Simulation summary

With v2-sregTM, we obtain for the Hf_Al^{×} defect in HfFePtAl [No. 216] (32-atom host supercell) an average DOS within approximately ±0.4 eV of the Fermi level of 0.402 states/eV per atom, a spin polarization P close to the Fermi level of 55.09 %, a cell spin magnetic moment of 8.987 μ_B and a largest on-site spin moment of 1.337 μ_B.

With DFT-HSE06, we obtain for the Nb_Ta^{×} defect (site 1 of 2) in Ta2NbWSi8 [No. 10] (24-atom host supercell) an average DOS within approximately ±0.4 eV of the Fermi level of 0.215 states/eV per atom.